First-principles data

Calculations on the band of the rock of CH3 bonded to Si (the highest in wavenumber of 3 such; 3 modes per cell) at the reacting site before the step O-SiMe3* + BCl3 → O-BCl2* + SiMe3Cl (earlier: SiMe3(NMe2) binds at O-H and loses NMe2 as HNMe2) on α-cristobalite SiO2(101) slab bearing 4.9 single silanols (≡Si-OH) per square nanometer of surface (1.6 nm² cell) with r2SCAN+rVV10 (remark: not checked against measurements) yield an out-of-plane IR intensity per cell of 17 km/mol.